Simulation summary

Crystal; Symmetry; Case; Method; Remark; Result
non-crystalline In-Ga oxide of metal composition In:Ga = 1:2; -; "O atom (bonded to 1 In and 2 Ga; 3.34 Å from the defect) at an O vacancy holding two H (charge +2; as one H on metal and a hydroxyl; the missing O was bonded to 3 Ga; nearest metals Ga at 1.8 Å, Ga at 2.3 Å, Ga at 2.7 Å, Ga at 3.0 Å and Ga at 3.0 Å)"; HSE06 on r²SCAN geometries; "such values missed their lab check; a learned potential made the glass"; C_Q (e²qQ/h) of ¹⁷O 5.52 MHz
non-crystalline Ga-Zn oxide of metal composition Ga:Zn = 2:1; -; "Zn atom (bonded to 4 O; 3.70 Å from the defect) at interstitial H (charge +1; as a hydroxyl; nearest metals Zn at 2.4 Å, Ga at 2.4 Å, Ga at 2.6 Å, Zn at 2.6 Å and Ga at 2.8 Å)"; HSE06 on r²SCAN geometries; "such values missed their lab check; a learned potential made the glass; includes a lasting rearrangement of the glass; the sign means little, as η is near 1"; ⁶⁷Zn quadrupolar coupling constant C_Q 22.9 MHz
orthorhombic hafnium oxide; Pca2_1; (Si_Hf + Sc_Hf) complex, charge -2, spin 1/2, about C1 symmetry, nucleus: Sc with 7 O at 2.13 to 2.35 Å, part of the defect, 3.25 Å from the atom with the most spin; DFT-HSE06; the electron may be partly the host's own; "integrated spin magnetization in the atom's Voronoi volume 0.007 electrons; site-projected net spin of s character (PAW sphere) 0.001 electrons; p contribution to the site's PAW-sphere spin magnetisation 0.001 electrons; atomic d spin population ρd (PAW sphere) 0.007 electrons"
reaction Zr(cyclo[CCHCHCHCH])* → Zr* + cyclo[CCHCHCHCH]* on Al-terminated D023-ZrAl3(110); -; -; rev-vdW-DF2; this method missed its lab check; reaction barrier measured from the adsorbed reactant 2.29 eV
a-InGaZnO (In:Ga:Zn = 4:1:1); -; O atom (bonded to 2 In, 1 Ga and 1 Zn at 1.97 to 2.20 Å), melt-quench model no. 5, without defects; DFT-r2SCAN; "such values missed their lab check; a learned potential made the glass"; "C_Q (e²qQ/h) of ¹⁷O 2.69 MHz; asymmetry ηQ of the quadrupole coupling tensor 0.30"
layered hexagonal (held flat) GaN with Lu on 33.3% of the cation sites; -; clamped to the wurtzite phase's (0001) plane at +3% biaxial strain, one quasi-random Ga32Lu16N48 cell; DFT-PBEsol; not checked against measurements; "a 3.460 angstrom; cell parameter c 4.760 angstrom"
rutile SnO2; P42/mnm; S on O's site, net spin 1 μB at charge +5 and 0 μB at charge +4; DFT-r2SCAN; "one charge is never the lowest (negative U); the same atoms are lower as another defect; it has rearranged away from the named sites; an unsure charge correction; one charge would lose its carrier to a band; such values missed their lab check"; "effective vibrational energy ħΩ of the charge +5 state along the +5/+4 configuration coordinate 17 meV; relaxation energy in charge state +4, from the equilibrium geometry of charge state +5 1.40 eV; mean number of phonons emitted (Huang–Rhys factor) on relaxing in charge state +4 from the charge +5 geometry 64; effective vibrational energy ħΩ of the charge +4 state along the +5/+4 configuration coordinate 18 meV"
Si2N2O; Cmc21; N on O's site next to N on O's site, charge -1, spin 1/2, about Cs symmetry, nucleus: N with 3 Si at 1.72 to 1.73 Å, 2.76 Å from the atom with the most spin, mean of 2 alike; PBEsol on HSE06 geometries; this charge is never the stable one; "¹⁴N isotropic hyperfine coupling constant 1.08 MHz; dipolar hyperfine coupling T of ¹⁴N (A∥ = A_iso + 2T) 2.24 MHz; quadrupolar coupling constant CQ for nitrogen-14 -1.82 MHz; integrated spin magnetization in the atom's Voronoi volume 0.040 electrons"
aqueous [SiF3(SiH2BH3)]⁻ → [SiF3(OSiH2BH3)]⁻ conversion by H2O2 with release of H2O; -; 1 M undissociated species in pure water, implicit solvent only; ωB97M-V/SMD//B3LYP-D4; checked against only a few measurements; "reaction Gibbs energy ΔrG at 25 °C -524.7 kJ/mol; ΔrE (electronic) -540.6 kJ/mol"
HCOOH* → HCO* + OH* step on chd-precovered Ru(0001) (1.3 chd nm⁻²); -; 1.59 nm² cell, chd: 1,3-cyclohexadiene; rev-vdW-DF2; the search may have missed a lower arrangement of the layer; "length of the breaking C-O bond in the transition state 1.94 angstrom; abs(ν_imag) at the TS, rigid slab 276 cm⁻¹; net atomic Bader charges summed over the adsorbate in the transition state -0.80 e; ZPE correction to Ea,fwd -0.05 eV"
OH-terminated 4H-SiC(0001) (one OH per surface Si atom); -; band of the O-H stretch of hydrogen-bonded OH bonded to Si (9 modes per cell) at the reacting site before the step O-H* + MoO2Cl2 → O-MoO2Cl* + HCl, simulation cell of 1.0 nm²; r²SCAN+rVV10; an idealized termination; "harmonic frequency ω of the band's lowest-frequency mode 3636 cm⁻¹; maximum harmonic wavenumber among the band's modes 3663 cm⁻¹"
Zn on Si's site near the interface of amorphous SiO2 on amorphous InGaZnO4; -; 2.3 Å into the amorphous SiO2 from interface 1, at a site bonded to 4 O; DFT-r2SCAN; "one site in one model; includes a wider rearrangement of the stack; involves a charge at which the stack's own anions bond to each other; not converged with the cell's size; the same calculation in HSE06 missed its lab check"; "ε(+1/0) − E_VBM, a-InGaZnO4 0.37 eV; ε(0/-1) − E_VBM, a-InGaZnO4 1.35 eV"